MnIrO$_6$ in C2, #5
functional: r2SCAN+rVV10
electric field gradient V$_{zz}$ at Mn: 0.52 ×10²¹ V/m²
absolute value of eQV_zz/h at the manganese nucleus: 4.16 MHz
highest Mn NQR frequency: 1.10 MHz
electric field gradient V$_{zz}$ at Ir: -16.5 ×10²¹ V/m²
Ir quadrupolar asymmetry parameter η$_Q$: 0.62

LaMnN$_2$ in C2, #5
functional: HSE06
computed minimum direct band gap: 0.80 eV

LaCo in R-3m, #166
functional: r2SCAN+SOC
magneto-crystalline anisotropy energy density K$_{MCA}$: 0.32 MJ/m³
magnetic anisotropy energy (MAE): 0.10 meV per magnetic atom
anisotropy field B$_a$: 1.8 T
magnetic hardness parameter √(K/(μ₀M_s²)): 1.40
BH_max limit: 42 kJ/m³

Fm-3m CrN(100) on P-4m2 AlInAs2(001) [zincblende (100)]
functional: r2SCAN+rVV10
work of separation: 1.53 J/m2
minimum atom–atom distance between film and substrate: 1.87 Å
interfacial dipole: -0.78 eV

Ba$_{12}$As$_5$N$_2$ in C2/m, #12
functional: r2SCAN+rVV10
average volume per atom: 38.4 Å^3/atom

BiAsSe$_3$ in P2$_1$/m, #11
functional: HSE06+SOC
Seebeck coeff. (intrinsic, 3rd most conductive direction, 900 K): -11 uV/K

C$_6$H$_{16}$AuBF$_4$N$_4$ in C2/c, #15, 197Au Mössbauer effect
functional: r2SCAN+rVV10
quadrupole splitting (QS) at the Au site: -10.28 mm/s
electric field gradient V$_{zz}$ at Au: -96.8 ×10²¹ V/m²
Au quadrupolar asymmetry parameter η$_Q$: 0.07

Fe$_3$Ge$_2$ in P-6m2, #187
functional: r2SCAN
universal anisotropy index A^U: 1.2

ScVO$_2$(SeO$_3$)$_2$ in P2$_1$/c, #14, Cr-for-Sc substitution (Cr$_{\mathrm{Sc}}$), at the allowed chemical potentials that minimize its formation energy
functional: r2SCAN with HSE06 band edges
ΔE$_f$(q = +2) with the Fermi energy at the VBM: -0.25 eV
ΔE$_f$(q = +1) with the Fermi energy at the VBM: -0.13 eV

Na3MoO4Cl in P4/nmm, at 300 K
functional: r2SCAN
wavenumber below which vibrational modes carry 90% of the heat current: 350 cm-1

CeAc$_2$CuS$_5$ in Cmc2$_1$, #36
functional: r2SCAN
electron occupation of the 5d subshell per cerium atom: 1.8
electron occupation of the 4f subshell per cerium atom: 1.2
DOS-weighted average of E − E$_F$ over occupied Ce 4f states: -0.31 eV
electron occupation of the 3d subshell per copper atom: 9.7
DOS-weighted average of E − E$_F$ over occupied Cu 3d states: -2.34 eV
electron occupation of the 6d subshell per actinium atom: 1.8

K$_2$Ca(CO$_3$)$_2$ in R-3m, #166, calculated at 300 K
functional: r2SCAN
median MFP of heat-carrying phonons: 7.1 nm
median lifetime of the phonons responsible for heat conduction: 2.8 ps